First-principles data

BiSbSe₃, nanosheet, uniaxial Δa/a0 = +2% at fixed transverse dimensions, with a the shortest lattice vector by r2SCAN+D3(BJ) (remark: doubtful) => ionization energy 5.95 eV
monoclinic MoNbTi₂C₄ (P2/m, no. 10), in the Ti₂HfMoC₄ lattice by LAK => density of states within about 0.2 eV of the Fermi level 0.368 states/eV per atom